{"compound": "rhombohedral Ti2GaC", "space_group": "R-3m", "system": "neutral point defect Va_Ga, 64 atoms per supercell, pure elements as reference", "method": "DFT-PBEsol", "formation enthalpy [eV]": 2.28}
{"compound": "Pb5S2SeTe2", "space_group": "Imm2", "system": "(010) surface, 9.3 Å film", "method": "DFT (LDA)", "valence band maximum below the vacuum level [eV]": 4.82}
{"compound": "RuCoCu", "system": "(10-10) film, about 9 Å thick, with Pt for the outermost Cu", "method": "DFT-PBEsol", "average nearest-neighbor distance [Å]": 2.451, "out-of-plane distance between the outermost atoms [Å]": 8.230, "distance from a substituted site to the nearest host atom in the film [Å]": 2.537}
{"compound": "hexagonal ZrAgCu", "space_group": "P-6m2", "system": "point defect Hf_Zr, site fraction 1/12", "method": "DFT-PBEsol", "electronic DOS in a window of about ±0.4 eV centered on the Fermi energy [states/eV per atom]": 0.636}
{"compound": "Ca3Ga2Ge4", "space_group": "C2/m", "method": "DFT-PBEsol", "θ_D^el [K]": 300.3}
{"compound": "ZrSHBr", "system": "neutral point defect Va_Br in a sheet, periodic cell with 48 atoms", "method": "r2SCAN+rVV10", "remark": "doubtful", "valence band maximum below the vacuum level [eV]": 6.29}
{"compound": "pseudobrookite-type Sc2TiO5", "method": "hybrid DFT (HSE06)", "calculated lowest direct bandgap [eV]": 5.095}
{"compound": "orthorhombic ordered Cd0.5Zn0.5S0.25Se0.75", "space_group": "Amm2", "system": "point defect Ga_Cd, site fraction 1/8", "method": "DFT-PBEsol", "substitutional energy [eV]": 0.85}
{"compound": "orthorhombic V3GeO8", "space_group": "Immm", "method": "DFT (r2SCAN)", "remark": "doubtful: the cell and its end members may not have kept one structure", "formation energy referenced to the P42/mnm phases of GeO2 and VO2 [meV atom⁻¹]": 13.36}
{"compound": "(001)-oriented monoclinic Ca5Au2 surface", "space_group": "C2/c", "system": "7.6 Å thick", "method": "HSE12s", "vacuum work function [eV]": 2.84}
{"compound": "4H-zinc(II) sulfide", "system": "point defect Ge_Zn (site 2 of 2), site fraction 1/16", "method": "SevenNet-0 (machine-learned potential)", "substitutional energy [eV]": 1.99}
{"compound": "tetragonal ordered BaSe0.8Te0.2", "space_group": "I4/m", "method": "DFT (r2SCAN)", "heat of formation [eV atom⁻¹]": -2.32}
{"compound": "Yb3Pd4", "space_group": "R-3", "system": "neutral Pd vacancy (site 1 of 3), 28-atom cell", "method": "r2SCAN+D3(BJ)-ATM", "electronic DOS in a window of about ±0.4 eV centered on the Fermi energy [states/eV per atom]": 7.167}
{"compound": "trigonal Mg2B", "space_group": "P-3m1", "method": "DFT-PBEsol", "minimum optical phonon frequency ω_min at the Γ point (imaginary modes negative) [cm^-1]": 75.88}
{"compound": "cubic EuPt4In", "space_group": "F-43m", "method": "MS1", "electronic DOS in a window of about ±0.4 eV centered on the Fermi energy [states/eV per atom]": 1.487, "spin polarization near E_F [%]": 74.98, "highest spin magnetic moment among all atomic sites [Bohr magnetons]": 6.409}
{"compound": "Hf2ZrSe6", "space_group": "C2/m", "method": "DFT (LDA)", "calculated lowest direct bandgap [eV]": 0.325}
{"compound": "RbSbS2", "space_group": "P-1", "system": "Bi substituting for S (site 1 of 4), 1 in 16", "method": "r2SCAN50", "calculated maximum gap around the Fermi energy [eV]": 3.094, "calculated energy of the lowest unoccupied state relative to the highest occupied state [eV]": 3.094, "total magnetization of the cell [Bohr magnetons]": 1, "highest spin magnetic moment among all atomic sites [Bohr magnetons]": 0.491}
{"compound": "(110)-oriented cubic TiMnIrZn surface", "space_group": "F-43m", "system": "4.2 Å thick", "method": "r2SCAN+rVV10", "remark": "doubtful", "surface energy γ [J m-2]": 2.04}
{"compound": "CdZn3S2Te2", "space_group": "Pm", "system": "neutral S vacancy (next to 2 Cd and 2 Zn), 32-atom cell, from the pure elements", "method": "hybrid DFT (HSE06)", "remark": "doubtful: it includes the strain energy of another functional's geometry", "formation enthalpy [eV]": 2.95}
{"compound": "(110)-oriented monoclinic Rb2TeO2F4 surface", "space_group": "C2/m", "system": "20.7 Å thick", "method": "hybrid DFT (HSE06)", "electron affinity [eV]": 1.71}
{"compound": "tetragonal Sr4SbP2", "space_group": "I-42d", "system": "neutral point defect Sb_P, 28 atoms per supercell, pure elements as reference", "method": "MACE-MPA-0 (machine-learned potential)", "formation enthalpy [eV]": 0.17}
{"compound": "monoclinic HfMoO5", "space_group": "C2/c", "method": "DFT (r2SCAN)", "heat of formation [eV atom⁻¹]": -2.73}
{"compound": "tetragonal YbOBr (ytterbium oxybromide)", "space_group": "P4/nmm", "system": "ultrathin sheet, number of layers: 3", "method": "rVV10", "calculated band gap [eV]": 0.00}
{"compound": "tetragonal Ti2Mn2Ir2ZnAl", "space_group": "P-4m2", "method": "DFT (r2SCAN)", "remark": "doubtful", "unit-cell parameter a [Å]": 4.292, "unit-cell edge length c [Å]": 6.230}
{"compound": "(101)-oriented tetragonal CsCuF3 surface", "space_group": "P4/mbm", "system": "8.4 Å thick", "method": "hybrid DFT (HSE06)", "valence band maximum below the vacuum level [eV]": 7.46}
{"compound": "rhombohedral V2CrGaO6", "space_group": "R3", "system": "neutral antisite vanadium on the Cr sublattice, 40 atoms per supercell, pure elements as reference", "method": "DFT (r2SCAN)", "remark": "doubtful", "formation enthalpy [eV]": -0.48}
{"compound": "monoclinic La2C2N4O", "space_group": "C2/c", "system": "point defect P_O, site fraction 1/6", "method": "hybrid DFT (HSE06)", "calculated maximum gap around the Fermi energy [eV]": 1.853, "calculated energy of the lowest unoccupied state relative to the highest occupied state [eV]": 1.853, "total magnetization of the cell [Bohr magnetons]": 1, "highest spin magnetic moment among all atomic sites [Bohr magnetons]": 0.536}
{"compound": "SnHf2MoS8", "space_group": "C2/m", "system": "neutral Li interstitial, 24-atom cell", "method": "SG4", "electronic DOS in a window of about ±0.4 eV centered on the Fermi energy [states/eV per atom]": 0.377}
{"compound": "Ca10N4Se3S", "space_group": "P1", "method": "DD-RSH-CAM", "calculated band gap [eV]": 2.61}
{"compound": "monoclinic MgZr3Ni8", "space_group": "Cm", "system": "neutral point defect Va_Zr (next to 3 Mg, 12 Ni and 1 Zr), 36 atoms per supercell, pure elements as reference", "method": "hybrid DFT (HSE06)", "remark": "doubtful: it includes the strain energy of another functional's geometry", "formation enthalpy [eV]": 1.50}
{"compound": "c-indium sesquioxide", "system": "point defect Be_In (site 2 of 2), site fraction 1/16", "method": "DFT (r2SCAN)", "substitutional energy [eV]": 1.74}
{"compound": "tetragonal TaNi6Ga", "space_group": "P4/mmm", "system": "neutral point defect Va_Ta, 32 atoms per supercell, pure elements as reference", "method": "PET-OMat-S (machine-learned potential)", "formation enthalpy [eV]": 3.48}